* amorphous In-Ga-Zn oxide (In:Ga:Zn = 5:1:6), O atom (bonded to 1 In, 1 Ga and 2 Zn; 3.29 Å from the defect) at an O vacancy holding one H (charge +1; as H on metal; the missing O was bonded to 1 In and 3 Zn; nearest metals Zn at 1.8 Å, In at 2.1 Å, Zn at 2.4 Å, Zn at 2.4 Å and In at 3.6 Å): DFT (r2SCAN) (remark: such values missed their lab check; a learned potential made the glass) ¹⁷O QCC (C_Q) -3.20 MHz, quadrupolar asymmetry 0.40
* amorphous InGaZnO_x (In/Ga/Zn molar ratio 4/1/1), O atom (bonded to 3 In; 2.67 Å from the defect) at interstitial H (charge -1; as a hydroxyl; nearest metals In at 2.3 Å, Zn at 2.4 Å, In at 2.5 Å, Zn at 2.5 Å and In at 2.7 Å): DFT (r2SCAN) (remark: such values missed their lab check; a learned potential made the glass; it may ionize in a larger cell; metals trap two of the electrons, and in HSE06 such forms are almost never as stable as charge +1) ¹⁷O QCC (C_Q) 4.10 MHz, quadrupolar asymmetry 0.48
* low-density a-InGaZnO4 (ρ = 5.53 g/cm³), O atom (bonded to 2 In, 1 Ga and 1 Zn; 3.49 Å from the defect) at an O vacancy holding one H (charge +1; as H on metal; the missing O was bonded to 3 In and 1 Ga; nearest metals Ga at 1.9 Å, In at 2.2 Å, In at 2.4 Å, In at 2.6 Å and Zn at 3.3 Å): LAK on r2SCAN geometries (remark: such values missed their lab check; a learned potential made the glass; includes a lasting rearrangement of the glass) ¹⁷O QCC (C_Q) 1.84 MHz
* amorphous In-Ga-Zn oxide (In:Ga:Zn = 5:1:3), O atom (bonded to 1 In, 1 Ga and 2 Zn; 2.56 Å from the defect) at an O vacancy (charge 0; the missing O was bonded to 3 In and 1 Ga; nearest metals In at 2.0 Å, In at 2.1 Å, In at 2.3 Å, Ga at 2.6 Å and In at 3.5 Å): HSE06 on r2SCAN geometries (remark: such values missed their lab check; a learned potential made the glass; it may ionize in a larger cell) ¹⁷O QCC (C_Q) 3.81 MHz